DFT results

Crystal & Space group & System & Theory & Remark & Result \\
\hline
O6 Pb2 Ti1 Zr1 & P4mm, tetragonal & - & SevenNet-l3i5 (machine-learned potential) & - & total energy with respect to the Pmm2 structure -8.65 meV/atom \\
ZrPdSi2 & Pmn21 & - & PET-OMat-S (machine-learned potential) & - & bulk elastic modulus 144 GPa \\
C2 Cl1 Sc3 & P3̄m1, trigonal & - & WC & - & formation enthalpy -1.1 eV per atom \\
K1 O6 Y1 Zr2 & P4/mmm, tetragonal & - & PBE & - & atomic volume 14 Å³/atom \\
WCo3PtPd3 & P-4m2 & - & MACE-MPA-0 (machine-learned potential) & without LO-TO splitting & top zone-centre optical mode 211 1/cm \\
Al2 Cl1 N1 & P3m1, trigonal & - & rVV10 & - & atomic volume 19 Å³/atom \\
Cr4GaAlC2 & P-6m2 & -1% biaxial strain in the (0001) plane & PET-MAD-S 1.6 (machine-learned potential) & - & atomic volume 11 Å³/atom \\
Ag2 Cl1 I1 & R3̄m, rhombohedral & - & RPBE & - & CBM effective mass 0.21 m0 \\